Simulation summary

orthorhombic Ca2PF in Pmmn; r2SCAN with spin–orbit coupling; spin-orbit-induced spin splitting in the valence band: 0.00 meV; valence-band linear Rashba/Dresselhaus spin-splitting coefficient: 0.00 eV Å; energy separation of the spin-split conduction bands: 0.00 meV; linear spin-splitting coefficient of the conduction band: 0.00 eV Å
monoclinic C8H9NO2 in P21/c; r2SCAN with spin–orbit coupling; spin-orbit-induced spin splitting in the valence band: 0.00 meV; valence-band linear Rashba/Dresselhaus spin-splitting coefficient: 0.00 eV Å; energy separation of the spin-split conduction bands: 0.00 meV; linear spin-splitting coefficient of the conduction band: 0.00 eV Å
rhombohedral Cs2Rb2KCuSb2 in R-3m; r2SCAN with spin–orbit coupling; spin-orbit-induced spin splitting in the valence band: 0.00 meV; valence-band linear Rashba/Dresselhaus spin-splitting coefficient: 0.00 eV Å; energy separation of the spin-split conduction bands: 0.00 meV; linear spin-splitting coefficient of the conduction band: 0.00 eV Å
monoclinic KSb5S8 in Pc; r2SCAN with spin–orbit coupling; spin-orbit-induced spin splitting in the valence band: 4 meV; energy separation of the spin-split conduction bands: 66 meV
triclinic lithium tantalate (LiTaO3) in P-1; r2SCAN with spin–orbit coupling; spin-orbit-induced spin splitting in the valence band: 0.00 meV; valence-band linear Rashba/Dresselhaus spin-splitting coefficient: 0.00 eV Å; energy separation of the spin-split conduction bands: 0.00 meV; linear spin-splitting coefficient of the conduction band: 0.00 eV Å
Sr3GeO5 in I4/mcm; r2SCAN with spin–orbit coupling; spin-orbit-induced spin splitting in the valence band: 0.00 meV; valence-band linear Rashba/Dresselhaus spin-splitting coefficient: 0.00 eV Å; energy separation of the spin-split conduction bands: 0.00 meV; linear spin-splitting coefficient of the conduction band: 0.00 eV Å
rhombohedral RbNaLiP in R3m; r2SCAN with spin–orbit coupling; spin-orbit-induced spin splitting in the valence band: 0.00 meV; energy separation of the spin-split conduction bands: 0.00 meV
rhombohedral CaHgGa2Cl8 in R-3; r2SCAN with spin–orbit coupling; spin-orbit-induced spin splitting in the valence band: 0.00 meV; valence-band linear Rashba/Dresselhaus spin-splitting coefficient: 0.00 eV Å; energy separation of the spin-split conduction bands: 0.00 meV; linear spin-splitting coefficient of the conduction band: 0.00 eV Å
In(SH)Se in Cmc21; r2SCAN with spin–orbit coupling; spin-orbit-induced spin splitting in the valence band: 0.00 meV; energy separation of the spin-split conduction bands: 0.00 meV; linear spin-splitting coefficient of the conduction band: 0.21 eV Å
La2GeBr2 in P-3m1; r2SCAN with spin–orbit coupling; spin-orbit-induced spin splitting in the valence band: 0.00 meV; valence-band linear Rashba/Dresselhaus spin-splitting coefficient: 0.00 eV Å; energy separation of the spin-split conduction bands: 0.00 meV; linear spin-splitting coefficient of the conduction band: 0.00 eV Å
Mg2SiO4 in I-42d; r2SCAN with spin–orbit coupling; spin-orbit-induced spin splitting in the valence band: 3 meV; energy separation of the spin-split conduction bands: 0.00 meV
tetragonal RbAg2VO4 in I-42m; r2SCAN with spin–orbit coupling; spin-orbit-induced spin splitting in the valence band: 0.00 meV; energy separation of the spin-split conduction bands: 0.00 meV
orthorhombic BaGaO(BO3) in Pccn; r2SCAN with spin–orbit coupling; spin-orbit-induced spin splitting in the valence band: 0.00 meV; valence-band linear Rashba/Dresselhaus spin-splitting coefficient: 0.00 eV Å; energy separation of the spin-split conduction bands: 0.00 meV; linear spin-splitting coefficient of the conduction band: 0.00 eV Å
triclinic C14H14Sn in P-1; r2SCAN with spin–orbit coupling; spin-orbit-induced spin splitting in the valence band: 0.00 meV; valence-band linear Rashba/Dresselhaus spin-splitting coefficient: 0.00 eV Å; energy separation of the spin-split conduction bands: 0.00 meV; linear spin-splitting coefficient of the conduction band: 0.00 eV Å
K3Tl3SnBr8 in R-3m; r2SCAN with spin–orbit coupling; spin-orbit-induced spin splitting in the valence band: 0.00 meV; valence-band linear Rashba/Dresselhaus spin-splitting coefficient: 0.00 eV Å; energy separation of the spin-split conduction bands: 0.00 meV; linear spin-splitting coefficient of the conduction band: 0.00 eV Å
monoclinic SrBiBS4 in C2/m; r2SCAN with spin–orbit coupling; spin-orbit-induced spin splitting in the valence band: 0.00 meV; valence-band linear Rashba/Dresselhaus spin-splitting coefficient: 0.00 eV Å; energy separation of the spin-split conduction bands: 0.00 meV; linear spin-splitting coefficient of the conduction band: 0.00 eV Å